When GaAlN2 (C2/m) is calculated with DFT-PBEsol, the hole effective mass m_h* harmonically averaged over directions is 0.633 mₑ. When CuPo (F-43m, No. 216) is calculated with PET-MAD-S 1.6 (machine-learned potential), the Voigt–Reuss–Hill shear modulus is 10.49 GPa, the Young's modulus (Voigt–Reuss–Hill average) is 29.74 GPa, the elastic modulus C11 is 69.69 GPa, the elastic modulus C12 is 55.98 GPa, the elastic modulus C44 is 13.95 GPa and the ν (Hill average) is 0.418. We ran HSE06+BSE on silicon dioxide (Cc, No. 9) (+4.5% [010]/[001] shear strain) and found that its exciton binding energy (lowest direct state) is 1.373 eV and its n_BSE(589 nm) is 1.535. Experimentally, unstrained SiO2 (tridymite, Cc) has a refractive index of 1.47 (at 589 nm, average over directions). Experimentally, unstrained SiO2 (α-quartz, P3121) has an exciton binding energy of 0.6 eV (single crystal, approximate, absorption edge minus first exciton peak). When HfMnAuRh (F-43m, No. 216) (lattice parameters set to HfMnIrRh values) is calculated with PBEsol+DMFT, the largest screened d-shell local moment in the paramagnetic phase is 3.744 μ_B and the largest instantaneous d-shell magnetic moment is 3.857 μ_B.